Calculated properties

wurtzite AlN with Ca on 8.33% of the cation sites and O on 8.33% of the anion sites, stress-free, one quasi-random Al44Ca4N44O4 cell / r2SCAN+rVV10 (remark: this method missed its lab check) / piezoelectric coupling coefficient k_t^2 9.1 %
Cl_O in amorphous In-Zn oxide (In:Zn = 5:1), at an O site originally bonded to In at 2.04 Å, In at 2.07 Å, In at 2.11 Å / HSE06 (relaxed in HSE06) (remark: a learned potential made the glass; not checked against measurements; one site in one model) / (+/-) transition level below the conduction band -1.71 eV